First-principles data

* Co(acac)3 adsorbed on Al/Co-terminated CoAl(110), acac: acetylacetonate: optB88-vdW//rev-vdW-DF2 (remark: the same calculation in rev-vdW-DF2 missed its lab check on binding energies) harmonic Gibbs free energy of adsorption at 10 Pa and 200 °C -0.46 eV, harmonic Gibbs free energy of adsorption at 10 Pa and 300 °C -0.08 eV, harmonic Gibbs free energy of adsorption at 10 Pa and 400 °C 0.30 eV
* bimolecular surface step from Al(N(CH3)2)2* + TaI5* to Al(N(CH3)2)2I* + TaI4* on Al3Ta(110) terminated by Al atoms: RPBE//rev-vdW-DF2 (remark: this method puts whole depositions too far uphill) energy change of the surface reaction, each species adsorbed on its own -1.54 eV
* dissociative electron capture by gaseous FeH2 to give FeH⁻ and atomic hydrogen: ωB97M-V//ωB97X-D3(BJ) (remark: not checked against measurements) thermodynamic threshold energy at 0 K 2.03 eV
* amorphous phase of In-Ga-Zn-O with 3:1:2 cation stoichiometry, In atom (bonded to 5 O; 3.86 Å from the defect) at an O vacancy holding two H (charge +2; as one H on metal and a hydroxyl; the missing O was bonded to 2 In and 1 Ga; nearest metals In at 2.1 Å, In at 2.4 Å, Ga at 2.4 Å, Ga at 3.2 Å and Zn at 3.5 Å): r²SCAN (remark: such values missed their lab check, which had only other elements; a learned potential made the glass) ¹¹⁵In quadrupolar coupling constant C_Q 151 MHz, electric-field-gradient (EFG) asymmetry η 0.77
* (001) SnF4 surface, reaction Sn* + F* + Al(CH3)3(g) → Sn(CH3)* + AlF(CH3)2(g) at a top Sn atom (originally bonded to 6 F), 1.65 nm² supercell: rev-vdW-DF2//r2SCAN+rVV10 (remark: not checked against measurements) reaction energy of ligand uptake -2.07 eV
* RuAl (Pm-3m), free-standing 1.84 nm diameter [100] nanowire, 60 atoms per repeat, as Al30Ru30, 300 K, current along the wire, by projection on atomic spheres: r²SCAN (remark: magnetic here, unlike the bulk, perhaps spuriously; functionals differ widely on its moments; the k-mesh may miscount a channel) ballistic conductance projected onto the under-coordinated atoms, normalised to the total 45.0 %
* gaseous Ga(C5Me5)Me, name: methyl(pentamethylcyclopentadienyl)gallium: ωB97X-D3(BJ) Ga partial atomic charge (Hirshfeld) 0.25 e, Hirshfeld charge on the pentamethylcyclopentadienyl ligand -0.10 e, Hirshfeld charge on the CH₃ ligand -0.15 e, unpaired spin population on gallium from Hirshfeld analysis 0.55, Hirshfeld spin population on the pentamethylcyclopentadienyl ligand 0.20, Hirshfeld spin population on the methyl ligand 0.26
* InGaZnO4 (P2/m, monoclinic), Se_O center, cations ordered, O site, first shell of 1 Ga + 3 In with mean distance 2.15 Å, m_tot = 1 μB at q = +3 and 0 μB at q = +2, metastable (not lowest-energy) state at q = +2: r²SCAN (remark: it has rearranged away from the named sites; one charge is never the lowest (negative U); an unsure charge correction; one charge would lose its carrier to a band; this method missed its lab check) (2+/3+) triple donor level above the valence band -0.36 eV, (2+/3+) triple donor level below the conduction band 2.16 eV